crystal & system & method & remark & result \\
\hline
gaseous InH3(py) & name: trihydrido(pyridine)indium & ωB97M-V//ωB97X-D3(BJ) & - & contribution of carbon 2p atomic orbitals to the molecular orbital holding the excess electron in the relaxed anion 71 %; contribution of nitrogen 2p atomic orbitals to the molecular orbital holding the excess electron in the relaxed anion 25 %; excess-electron orbital RMS radius (optimised anion) 2.0 Å \\
gaseous Hf(OMe)4(CO) & name: carbonyltetramethoxohafnium & ωB97M-V//ωB97X-D3(BJ) & - & contribution of carbon 2p atomic orbitals to the molecular orbital holding the excess electron in the relaxed anion 52 %; contribution of oxygen 2p atomic orbitals to the molecular orbital holding the excess electron in the relaxed anion 27 %; contribution of hafnium 5d atomic orbitals to the molecular orbital holding the excess electron in the relaxed anion 15 %; fraction of the relaxed anion's excess-electron orbital outside the occupied free-atom shells 5 %; excess-electron orbital RMS radius (optimised anion) 1.7 Å \\
gaseous Cr(CO)2 & name: dicarbonylchromium & ωB97M-V//ωB97X-D3(BJ) & a ground state's spin is unsure; spin-contaminated & contribution of carbon 2p atomic orbitals to the molecular orbital holding the excess electron in the relaxed anion 56 %; contribution of oxygen 2p atomic orbitals to the molecular orbital holding the excess electron in the relaxed anion 24 %; contribution of chromium 3d atomic orbitals to the molecular orbital holding the excess electron in the relaxed anion 14 %; fraction of the relaxed anion's excess-electron orbital outside the occupied free-atom shells 7 %; excess-electron orbital RMS radius (optimised anion) 1.8 Å \\
gaseous Ni(CO)2(SMe2) & name: dicarbonyl(dimethyl sulfide)nickel & ωB97M-V//ωB97X-D3(BJ) & more diffuse functions might bind the anion more & contribution of carbon 2p atomic orbitals to the molecular orbital holding the excess electron in the relaxed anion 56 %; contribution of oxygen 2p atomic orbitals to the molecular orbital holding the excess electron in the relaxed anion 18 %; fraction of the relaxed anion's excess-electron orbital outside the occupied free-atom shells 19 %; excess-electron orbital RMS radius (optimised anion) 2.6 Å \\